Task: estimate the SOGGA11 result for ordered HgSe₀.₈Te₀.₂ in R3m.
Answer: E_form -0.26 eV per atom

Q: What does SOGGA give for Cr₂F₈NiSr in Cmmm?
A: The calculated band-gap energy is 0.00 eV.

Q: What does HSE06 hybrid DFT give for Br₂FeH₄O₂ in C2/m (spins parallel)?
A: The maximum local spin moment is 3.654 Bohr magnetons.

Q: What does r2SCAN meta-GGA give for Ag₂Cu₂O₃ in I4₁/amd (at 3 GPa)?
A: The change in cell volume is -2.385 %.

Q: What does r2SCAN meta-GGA give for Ir₂Mg₂NbTiZn₂ in P-4m2?
A: The E_form is -0.44 eV per atom.

Q: What does DFT (PBEsol) give for In4Al3P6Sb in R3m?
A: The vt (polycrystal) is 2.898 km/s and the elastic-constant Debye temperature TD is 331.6 K.

Task: estimate the DFT (PBEsol) result for BaCu₂Ni in R3m (-1% biaxial strain in the (0001) plane).
Answer: volume per atom 19.6 Å^3/atom

Task: estimate the r2SCAN meta-GGA result for AsC₂CdZr₄ in P-6m2.
Answer: near-Fermi-level density of states (DOS, window half-width ≈ 0.2 eV) 0.528 states/eV per atom

Task: estimate the PBEsol+DMFT result for ordered Mn₃Si₁.₅Ge₀.₅ in R3m (at 3 GPa).
Answer: calculated band-gap energy 0.00 eV

Q: What does BEEF-vdW give for Fe₂MnNi₅Pt₂ in P4/mmm (+1% uniaxial strain along [100])?
A: The near-Fermi-level density of states (DOS, window half-width ≈ 0.2 eV) is 1.165 states/eV per atom, the spin polarization around the Fermi energy is -37.61 % and the maximum local spin moment is 3.370 Bohr magnetons.

Q: What does r2SCAN meta-GGA give for Ge₄Ni₂TaZr in P4mm (+2.4% shear strain between [001] and [100])?
A: The near-Fermi-level density of states (DOS, window half-width ≈ 0.2 eV) is 0.744 states/eV per atom, the E(ε) − E(0) is 2.973 meV atom⁻¹ and the shear stress σs is 2.576 GPa.

Task: estimate the r2SCAN meta-GGA result for Co₂InLu in Pmma.
Answer: near-Fermi-level density of states (DOS, window half-width ≈ 0.2 eV) 0.644 states/eV per atom, spin polarization around the Fermi energy -38.30 % and maximum local spin moment 1.823 Bohr magnetons

Task: estimate the DFT (PBEsol) result for ordered PbS₀.₂₅Te₀.₇₅ in R-3m (R3m order with 12% unlike pairs).
Answer: volume per atom 31.3 Å^3/atom

Task: estimate the r²SCAN+D4 result for P2OS2 in C2/m.
Answer: average electron effective mass 0.44 m_0

Q: What does MACE-MPA-0 (machine-learned potential) give for Ni₅U in F-43m (+1% biaxial strain in the (001) plane)?
A: The volume per atom is 13.1 Å^3/atom.

Q: What does DFT (PBEsol) give for Ni₂O₈Ti₃ in C2/m?
A: The magnetic moment is 0.31 μB per atom.

Q: What does HSE06 hybrid DFT give for Cd₄STe₄Zn in R3m?
A: The calculated minimum direct band gap is 1.171 eV and the directionally averaged hole effective mass (harmonic mean) is 0.274 m_0.

Q: What does DFT (PBEsol) give for MgO₄Sr in C2?
A: The directionally averaged hole effective mass (harmonic mean) is 1.776 m_0 and the median optical transition energy is 9.454 eV.

Task: estimate the SOGGA11 result for GaN₄Sc₂Y in Cm.
Answer: directionally averaged hole effective mass (harmonic mean) 0.566 m_0

Task: estimate the r2SCAN meta-GGA result for Zr5Cu2In in I4/mmm (on the lattice of Zr5Cu2Al).
Answer: mean nearest-neighbor separation 2.859 Å and average of the 12 shortest interatomic distances from the In site 3.106 Å

Q: What does HSE06 hybrid DFT give for NPdV₃ in Pm-3m?
A: The νH is 0.407, the polycrystalline longitudinal sound velocity is 6.527 km/s, the vt (polycrystal) is 2.583 km/s and the elastic-constant Debye temperature TD is 383.2 K.

Task: estimate the G0W0+BSE result for Ca₃O₇Sn₂ in I4/mmm.
Answer: 589 nm refractive index with excitonic contributions included 1.903

Task: estimate the r2SCAN meta-GGA result for Sc4SbS3 in Pmm2.
Answer: density 4.107 g/cm³, mean nearest-neighbor separation 2.663 Å, a-axis lattice constant 3.767 Å, unit cell dimension b 6.477 Å, c 6.591 Å and average of the 6 shortest interatomic distances from the S site 2.690 Å

Task: estimate the MS2 result for Al₂Mo₅ in R-3m.
Answer: near-Fermi-level density of states (DOS, window half-width ≈ 0.2 eV) 0.852 states/eV per atom

Q: What does PET-OMat-S (machine-learned potential) give for CoF₆Y in R-3?
A: The arithmetic mean of the Voigt and Reuss shear moduli is 20.11 GPa, the aggregate Young's modulus Y (VRH) is 44.37 GPa, the single-crystal elastic constant C11 is 48.07 GPa, the single-crystal elastic constant C12 is -16.40 GPa, the single-crystal elastic constant C13 is 17.41 GPa and the single-crystal elastic constant C33 is 60.51 GPa.

Task: estimate the PET-OMat-S (machine-learned potential) result for Hg₂MgMn₂Te₅ in Cm.
Answer: volume per atom 34.2 Å^3/atom

Q: What does MACE-MPA-0 (machine-learned potential) give for BaO₆ScTi₂ in P4/mmm (remark: without LO-TO splitting)?
A: The maximum zone-center phonon frequency (no LO-TO splitting) is 721 cm⁻¹.

Task: estimate the DFT (PBEsol) result for RbHf2Cl6 in P-31m.
Answer: volume per atom 27.9 Å^3/atom

Task: estimate the optB86b-vdW result for Ca₂Pt₄Si₃Ta in P-4m2 (remark: doubtful: it includes the strain energy of another functional's geometry).
Answer: E_form -0.85 eV per atom

Task: estimate the r²SCAN+rVV10 result for CSi₄Sn in P3m1 (-2% biaxial strain in the (0001) plane) (remark: doubtful).
Answer: E(ε) − E(0) 6.593 meV atom⁻¹

Q: What does HSE06 hybrid DFT give for GdIn₄ in P2₁/m?
A: The near-Fermi-level density of states (DOS, window half-width ≈ 0.2 eV) is 0.333 states/eV per atom, the spin polarization around the Fermi energy is -7.26 % and the maximum local spin moment is 7.241 Bohr magnetons.

Task: estimate the HSE06 hybrid DFT result for AcLi₂NaP₂ in P-3m1.
Answer: volume per atom 20.1 Å^3/atom